First-principles data

Compound	Symmetry	Method	Result
Na₃O(NO₂)	I4cm, #108	r2SCAN shifted to the HSE06 gap	refractive index in the long-wavelength limit 1.81; high-frequency dielectric constant ε∞ 3.28; real part of the complex refractive index at 589 nm 2.23; Δn (long-wavelength limit) 0.066; optical anisotropy Δn (589 nm) 0.122; direct-transition absorption onset at α = 1 × 10⁴ cm⁻¹ 2.39 eV
Sr₂Au₃	Immm, #71	r²SCAN	Au–Au nearest-neighbor distance 2.86 Å; shortest Sr–Au distance 3.17 Å